We ran optB88-vdW on Sb substituting for In (10-fold site) in InTe in I4/mcm (1 in 16) (remark: doubtful: it includes the strain energy of another functional's geometry) and found that its substitution energy E$_{sub}$ is 1.88 eV.
We ran PBE+D3(BJ) on Se substituting for S (site 1 of 3) in NbWS3Te in P3m1 (1 in 12) and found that its substitution energy E$_{sub}$ is 0.59 eV.
When the point defect S$_{\mathrm{B}}$ in AlB2-type YB$_2$ (substituted fraction x = 1/16) is calculated with DFT (r2SCAN) (remark: doubtful), the substitution energy E$_{sub}$ is -0.73 eV.
We ran DFT (LDA) on the point defect Bi$_{\mathrm{Sn}}$ in SnSi$_5$ in P3m1 (substituted fraction x = 1/4) (remark: doubtful: it includes the strain energy of another functional's geometry) and found that its substitution energy E$_{sub}$ is 0.94 eV.
We ran DFT (r2SCAN) on the point defect F$_{\mathrm{O}}$ (site 3 of 5) in Nb$_3$HfO$_8$ in Immm (substituted fraction x = 1/16) and found that its substitution energy E$_{sub}$ is 0.30 eV.
When Si substituting for Ga in AgGaNBr in R3m (1 in 7) is calculated with PBE+D3(BJ) (remark: doubtful: it includes the strain energy of another functional's geometry), the substitution energy E$_{sub}$ is -0.35 eV.
When Ga substituting for Pt in pyrite-type PtSb2 in Pa-3 (1 in 8) is calculated with PET-MAD-S 1.6 (machine-learned potential), the substitution energy E$_{sub}$ is 1.97 eV.
We ran PET-OMat-S (machine-learned potential) on the point defect P$_{\mathrm{N}}$ (site 3 of 6) in InGaN$_2$ in P3m1 (substituted fraction x = 1/18) and found that its substitution energy E$_{sub}$ is 0.72 eV.
When the point defect Ca$_{\mathrm{Sr}}$ in Sr$_2$HfZrO$_6$ in I4/m (substituted fraction x = 1/6) is calculated with DFT-PBEsol, the substitution energy E$_{sub}$ is 0.30 eV.
We ran DFT (r2SCAN) on Sb substituting for Ir in IrO2 in P42/mnm (1 in 8) (remark: doubtful: it includes the strain energy of another functional's geometry) and found that its substitution energy E$_{sub}$ is -1.70 eV.
When Ge substituting for Si in Ta6AlSiC4 in P-6m2 (1 in 4) is calculated with DFT-PBE, the substitution energy E$_{sub}$ is 0.20 eV.
When the point defect Sb$_{\mathrm{Te}}$ in B1 PbTe (substituted fraction x = 1/16) is calculated with SevenNet-l3i5 (machine-learned potential), the substitution energy E$_{sub}$ is 0.92 eV.